First-principles data

With r²SCAN, we obtain for CaIr3BeB in P-6m2 a formation energy of -0.6 eV/atom.